Calculated properties

[PBE] HfSSe, neutral missing Se atom (v_{Se}) in a sheet, supercell size: 36 atoms: distance between the outermost atomic planes = 3.488 Å, average outward movement of the atoms coordinating the defect site = 0.407 Å, largest host-atom relaxation distance = 0.408 Å